Simulation summary

[DFT-PBEsol] SnPb3Te4 (space group Pm-3m): bulk elastic modulus = 46 GPa